Calculated properties

[LAK] Ir1 Ru5 in R32, point defect Cu_Ir, sublattice concentration 1/4: average DOS within approximately ±0.4 eV of the Fermi level = 0.840 states/eV per atom
[PBEsol] GeAs in I4mm: average DOS within approximately ±0.4 eV of the Fermi level = 0.322 states/eV per atom
[LDA] Mo1 Nb1 S3 Se1 in P3m1, point defect P_S (site 1 of 3), sublattice concentration 1/12 (remark: doubtful: the cells may differ in a second way, such as a distortion that only some of them made, so their differences needn't come from the stated change): average DOS within approximately ±0.4 eV of the Fermi level = 0.435 states/eV per atom
[RPBE] NiCu3Al4 in Pmmm: average DOS within approximately ±0.4 eV of the Fermi level = 0.212 states/eV per atom